Calculated properties

| compound | system | method | remark | result |
|---|---|---|---|---|
| bare Pt(111) | reaction Et* + H* → C2H6 (ligand's removal by adsorbed hydrogen; following C2H6 → Et* + H*), 1.07 nm² cell | r2SCAN+rVV10 | its electronic state is in doubt | transition-state Bader charge of the reacting C atom -0.11 e; transition-state Bader charge of the reacting H atom 0.09 e |
| clean Co(0001) | reaction OMe* → H2C=O* + H* (ligand's decomposition on a metal; following MeOH → OMe* + H), 0.84 nm² surface cell | r2SCAN+rVV10 | - | transition-state Bader charge of the reacting C atom 0.50 e; transition-state Bader charge of the reacting O atom -1.15 e; transition-state Bader charge of the reacting H atom -0.12 e |
| hydroxylated α-cristobalite SiO2(101) with 4.9 single silanols per nm² | reaction O-Zr(C5H5)(NMe2)2* + O3 → O-Zr(C5H5)(NMe2)(NMeCH2-OOOH)* (oxidant's insertion; following O-H* + ZrCp(NMe2)3 → O-Zr(C5H5)(NMe2)2* + HNMe2; the grafted Zr is bonded to one O of the surface), 1.63 nm² surface cell | r2SCAN+rVV10 | - | transition-state Bader charge of the reacting C atom 0.38 e; transition-state Bader charge of the reacting H atom 0.27 e |